Al2 C3 Hf2 Ti3 (space group R3m, no. 160) by r2SCAN → density of electronic states g(E) within roughly 0.4 eV on either side of the Fermi level 0.308 states/eV per atom
A15 V3Pt, Sb_{Pt} center, sublattice concentration 1/8 by r2SCAN → density of electronic states g(E) within roughly 0.4 eV on either side of the Fermi level 1.040 states/eV per atom
La1 O1 Sr1 (space group P-1, no. 2) by r²SCAN+D3(BJ)-ATM → density of electronic states g(E) within roughly 0.4 eV on either side of the Fermi level 0.860 states/eV per atom
Cr3Si-type Nb3Pt, Lu_{Pt} center, sublattice concentration 1/8 by PBEsol → density of electronic states g(E) within roughly 0.4 eV on either side of the Fermi level 1.035 states/eV per atom
Co5 Mo1 Ti6 (space group Immm, no. 71), Hf_{Ti} center (8-fold site), sublattice concentration 1/12 by PBEsol → density of electronic states g(E) within roughly 0.4 eV on either side of the Fermi level 0.891 states/eV per atom, electron spin polarization in an energy window around EF 11.32 %, net spin magnetization integrated over the cell 4.017 μ_B, maximum spin magnetic moment on a single atom 0.618 μ_B
Cu1 Ga1 Zr1 (space group P-6m2, no. 187), neutral Ga_{Zr} center (site 2 of 2), 36 atoms/cell by HSE06 → density of electronic states g(E) within roughly 0.4 eV on either side of the Fermi level 0.328 states/eV per atom
Ca1 Cu1 La1 Pd1 (space group F-43m, no. 216), Lu_{La} center, sublattice concentration 1/8 by r²SCAN+SOC → density of electronic states g(E) within roughly 0.4 eV on either side of the Fermi level 0.614 states/eV per atom
Ca3 Ga3 Ni1 (space group P-1, no. 2), Zr_{Ca} center (next to 6 Ga and 2 Ni), sublattice concentration 1/12 by HSE06 → density of electronic states g(E) within roughly 0.4 eV on either side of the Fermi level 0.463 states/eV per atom
Ag1 Cu2 O4 (space group C2/c, no. 15) by r²SCAN+D4 → density of electronic states g(E) within roughly 0.4 eV on either side of the Fermi level 0.379 states/eV per atom
γ-titanium monoaluminide (space group P4/mmm, no. 123), Rh_{Ti} center, 25% Rh-doped by LDA → density of electronic states g(E) within roughly 0.4 eV on either side of the Fermi level 0.785 states/eV per atom
Ag2 Au2 Sn1 (space group Cm, no. 8) by SOGGA → density of electronic states g(E) within roughly 0.4 eV on either side of the Fermi level 0.279 states/eV per atom, formation energy referenced to the I4/m phases of Ag4Sn and Au4Sn -36.06 meV atom⁻¹
Ag3 Au8 Sr1 (space group Cm, no. 8), Li_{Ag} center (next to 4 Ag and 12 Au), 16.7% Li-doped by r2SCAN → density of electronic states g(E) within roughly 0.4 eV on either side of the Fermi level 0.263 states/eV per atom
Al3 Co1 Cu1 Hf3 Rh1 (space group P-6, no. 174), neutral V_{Hf} center, 27 atoms/cell by HSE06 → density of electronic states g(E) within roughly 0.4 eV on either side of the Fermi level 0.384 states/eV per atom
Ag1 Ca2 Pd3 Sb4 (space group C222, no. 21), Co_{Pd} center (5-fold site), sublattice concentration 1/9 by r2SCAN → density of electronic states g(E) within roughly 0.4 eV on either side of the Fermi level 0.388 states/eV per atom
In1 La2 N1 Sr1 (space group P2/m, no. 10), Pb_{In} center, sublattice concentration 1/6 by MS-B86bl → density of electronic states g(E) within roughly 0.4 eV on either side of the Fermi level 0.487 states/eV per atom
Au1 Bi1 Ca1 (space group R-3m, no. 166), neutral V_{Bi} center, 24 atoms/cell by BLYP → density of electronic states g(E) within roughly 0.4 eV on either side of the Fermi level 0.185 states/eV per atom
Mg3Ru2Ga3 (space group P-62m), Co substituting for Ru, 1 in 6 by HSE06 → density of electronic states g(E) within roughly 0.4 eV on either side of the Fermi level 0.371 states/eV per atom
Bi5 In2 Ni4 Sn1 (space group P-42m, no. 111) by PBEsol → density of electronic states g(E) within roughly 0.4 eV on either side of the Fermi level 0.548 states/eV per atom, highest Γ-point phonon frequency of the simulation cell 145.7 1/cm, formation energy referenced to the P42/mcm phases of Ni2InSn3 and Ni2InBi3 19.31 meV atom⁻¹
Sr2PdSn3 (space group Fmmm) by HSE12 → density of electronic states g(E) within roughly 0.4 eV on either side of the Fermi level 0.351 states/eV per atom
Ag1 Sb5 Sn4 (space group I4/mmm, no. 139), neutral Ag_{Sn} center (site 1 of 2), 50 atoms/cell by r2SCAN → density of electronic states g(E) within roughly 0.4 eV on either side of the Fermi level 0.461 states/eV per atom
Fe3Co4NiB4 (space group Cm) by HSE06 → density of electronic states g(E) within roughly 0.4 eV on either side of the Fermi level 0.220 states/eV per atom, electron spin polarization in an energy window around EF 4.58 %, maximum spin magnetic moment on a single atom 3.194 μ_B
Ga1 Pt2 Si1 (space group P21/m, no. 11), neutral Ga_{i} center, 32 atoms/cell by v2-sregTM → density of electronic states g(E) within roughly 0.4 eV on either side of the Fermi level 0.219 states/eV per atom
B1 Pt1 Rh2 Sc1 (space group P4/mmm, no. 123), neutral Rh_{Pt} center, 30 atoms/cell by r²SCAN+SOC → density of electronic states g(E) within roughly 0.4 eV on either side of the Fermi level 0.347 states/eV per atom
Al6 Co1 Ni4 Rh1 (space group Pmm2, no. 25), neutral V_{Ni} center (site 4 of 4), 24 atoms/cell by PBEsol → density of electronic states g(E) within roughly 0.4 eV on either side of the Fermi level 0.463 states/eV per atom, electron spin polarization in an energy window around EF 0.42 %, maximum spin magnetic moment on a single atom 0.328 μ_B
Nb2 S1 (space group P4/nmm, no. 129) by GFN1-xTB (tight binding) (remark: doubtful: it relaxed to a cell whose proportions differ from the given one's by over 8%) → density of electronic states g(E) within roughly 0.4 eV on either side of the Fermi level 1.677 states/eV per atom
hexagonal zirconium(II) oxide, Mg_{Zr} center (6-fold site), sublattice concentration 1/18 by HSE06 → density of electronic states g(E) within roughly 0.4 eV on either side of the Fermi level 0.148 states/eV per atom
Ru3 Sc1 Ti2 (space group P4/mmm, no. 123) by PBEsol → density of electronic states g(E) within roughly 0.4 eV on either side of the Fermi level 0.402 states/eV per atom
Ca1 Mg4 Sn3 (space group P4/mmm, no. 123) by WC → density of electronic states g(E) within roughly 0.4 eV on either side of the Fermi level 0.266 states/eV per atom
2H-tantalum disulphide, Hf_{Ta} center, sublattice concentration 1/8 by r²SCAN+D3(BJ) (remark: doubtful: the cells may differ in a second way, such as a distortion that only some of them made, so their differences needn't come from the stated change) → density of electronic states g(E) within roughly 0.4 eV on either side of the Fermi level 0.518 states/eV per atom
Al3 Hf2 Ni1 (space group P63/mmc, no. 194), neutral Al_{Ni} center, 36 atoms/cell by SCAN+rVV10 → density of electronic states g(E) within roughly 0.4 eV on either side of the Fermi level 0.729 states/eV per atom
Al3 Co2 Cu4 Pt1 (space group P3m1, no. 156), neutral Cu_{Co} center (11-fold site), 30 atoms/cell by TM → density of electronic states g(E) within roughly 0.4 eV on either side of the Fermi level 0.568 states/eV per atom, electron spin polarization in an energy window around EF -30.81 %, net spin magnetization integrated over the cell 6.886 μ_B, maximum spin magnetic moment on a single atom 1.539 μ_B
Al3 La1 Si1 (space group I4mm, no. 107), In_{Al} center (5-fold site), sublattice concentration 1/15 by PBEsol → density of electronic states g(E) within roughly 0.4 eV on either side of the Fermi level 0.464 states/eV per atom